TaNbSbO7F (Amm2, orthorhombic) / SevenNet-0+D3(BJ) (machine-learned potential) (remark: doubtful: the cell and its end members may not have kept one structure) / alloy formation enthalpy from the Cmmm parent compounds Nb2SbO7F and Ta2SbO7F: -0.035 meV per atom